First-principles data

Pb$_{2}$B$_{2}$SiO$_{7}$ in P$\bar{4}$2$_{1}$m, on the lattice of Ca2B2SiO7
functional: r²SCAN
harmonic average of the effective mass of holes over crystal directions: 5.513 m_e

Ag$_{7}$In in Fm$\bar{3}$m
functional: RPA@r²SCAN
formation enthalpy: -0.1 eV per atom

Ag$_{3}$BiSe$_{4}$ in I$\bar{4}$2m, +1.2% biaxial strain in the (001) plane
functional: r²SCAN
density of states N(E) averaged over approximately E$_{F}$ ± 0.2 eV: 0.517 states/eV per atom
E$_{strained}$ − E$_{unstrained}$: 0.698 meV per atom
average in-plane stress (tensile positive): 0.308 GPa

Ca$_{8}$Co in Fm$\bar{3}$m, -0.75% uniaxial strain along [110]
functional: vdW-DF-C09
remark: doubtful
density of states N(E) averaged over approximately E$_{F}$ ± 0.2 eV: 0.681 states/eV per atom

Cd$_{3}$N in P$\bar{6}$m2
functional: HSE
density of states N(E) averaged over approximately E$_{F}$ ± 0.2 eV: 0.375 states/eV per atom
mean magnitude of the group velocity on the Fermi surface: 7.010 10⁵ m/s

KAlO2 in Pbca, +0.8% biaxial strain in the (001) plane
functional: HSE
remark: doubtful
harmonic average of the effective mass of holes over crystal directions: 4.118 m_e

MnCr4Ir4 in Imm2
functional: GGA-PBEsol
remark: not the ground state
volume per atom: 13 Å³ per atom

Cs$_{2}$MgCdAg$_{2}$S$_{4}$ in C222
functional: MGGAC
remark: doubtful
harmonic average of the effective mass of holes over crystal directions: 1.069 m_e

PtIn2GeO6 in R3
functional: DFT-LDA
volume per atom: 12 Å³ per atom

MnAuZn$_{6}$ in P4/mmm, spins ferromagnetic
functional: MS0
remark: doubtful: it includes the strain energy of another functional's geometry
formation enthalpy: -0.1 eV per atom

VMoS$_{2}$Se$_{2}$ in R3m, -1.6% biaxial strain in the (0001) plane
functional: r²SCAN+D3(BJ)
volume per atom: 18 Å³ per atom

Y4SiPTe2 in Imma
functional: HSE
formation enthalpy: -1.5 eV per atom

MgZr$_{3}$C in Pm$\bar{3}$m
functional: GGA-PBEsol
volume per atom: 19 Å³ per atom

Ta$_{5}$Nb$_{3}$N$_{6}$ in C2/m
functional: PET-OMat-S (machine-learned potential)
volume per atom: 12 Å³ per atom

Pt$_{2}$AgAuGa$_{4}$ in Pm
functional: HISS+SOC
density of states N(E) averaged over approximately E$_{F}$ ± 0.2 eV: 0.200 states/eV per atom

TaNbMo$_{12}$ in R$\bar{3}$
functional: GGA-PBEsol
volume per atom: 16 Å³ per atom

CsTmO2 in R-3m, on the lattice of RbTmO2
functional: HSEsol
maximum spin magnetic moment on a single atom: 1.939 μB

Sr$_{3}$SnF$_{2}$ in Cmcm, at 1 GPa
functional: r²SCAN
median optical transition energy: 2.534 eV

PtAuSb$_{2}$ in P$\bar{3}$m1
functional: PET-OMat-S (machine-learned potential)
formation enthalpy: -0.3 eV per atom

In2Al5Sb6As in R3m, -4.5% biaxial strain in the (0001) plane, other dimensions held
functional: GGA-PBEsol
remark: doubtful: two programs disagree under PBEsol
E$_{strained}$ − E$_{unstrained}$: 52.33 meV per atom

SrTiNiAs$_{2}$ in C2
functional: MACE-MPA-0 (machine-learned potential)
bulk modulus B$_{0}$: 55 GPa

KBe$_{2}$BO$_{3}$F$_{2}$ in R32, started as R32
functional: SevenNet-l3i5+D3(BJ) (machine-learned potential)
formation enthalpy: -2.9 eV per atom

C$_{20}$H$_{28}$Br$_{2}$O$_{4}$ in P2$_{1}$/c, at 4 GPa
functional: rVV10
remark: doubtful
electron band mass: 4.79 m_e

SrFeSb$_{2}$O$_{6}$ in R3
functional: HSE12s
maximum spin magnetic moment on a single atom: 3.701 μB

TiVSTe$_{3}$ in P3m1, on the lattice of TiTaSTe3
functional: r²SCAN+rVV10
computed energy gap: 0.0 eV

La$_{5}$As$_{4}$Sb in I4/mmm, -0.75% biaxial strain in the (001) plane
functional: GGA-PBEsol
volume per atom: 29 Å³ per atom

Sr$_{4}$Bi$_{2}$Se in I4/mmm
functional: MACE-MPA-0 (machine-learned potential)
volume per atom: 41 Å³ per atom

YNiIn$_{5}$ in P4/mmm
functional: PET-OMat-S (machine-learned potential)
frequency of the lowest Γ-point optical mode (negative values denote imaginary frequencies): 64.01 cm^-1

As$_{2}$OS$_{2}$ in C2/m
functional: HSE06+D3
average distance from the As site to its first coordination shell: 2.315 angstrom

Pd$_{3}$Cu$_{2}$ in R$\bar{3}$m
functional: r²SCAN
a: 2.707 angstrom
c-axis length: 32.36 angstrom
ρ$_{calc}$: 10.83 g/cm^3
average nearest-neighbor distance: 2.581 angstrom

PdIn$_{2}$ in I4/mcm
functional: MACE-MPA-0 (machine-learned potential)
formation enthalpy: -0.4 eV per atom

Pb$_{7}$STe$_{6}$ in C2/m, +1% biaxial strain in the (001) plane
functional: r²SCAN
first-shell S bond distance (max.): 3.097 angstrom
ε$_{zz}$ (z normal to the (001) plane): -0.717 %